First-principles data

Calculations on tetragonal Cu5Sn7 [I4mm] with r²SCAN+rVV10 yield a ρ_calc of 7.96 g/cm3, an energy relative to competing phases of 138 meV/atom, an E_coh of 3.62 eV per atom and a N(E_F) of 0.35 per eV per atom.
Calculations on a neutral vacancy on the Se sublattice in chalcopyrite AgAlSe2 with HSE06 hybrid DFT yield a vacancy-induced change in total magnetic moment of 0.00 Bohr magnetons.